DFT results

| compound | method | height of the titanium atom over the uppermost atoms of the pristine surface [angstrom] | Ti displacement from the ideal lattice site [angstrom] | shortest d(Ti–Si) [angstrom] | partial charge on Ti from Bader analysis [e] | largest shift in a host atom's position [angstrom] |
|---|---|---|---|---|---|---|
| titanium replacing one cobalt atom in the outermost layer of the (110) surface of CoSi2 terminated by cobalt and silicon | rev-vdW-DF2 | 0.70 | 0.70 | 2.56 | 1.06 | 0.22 |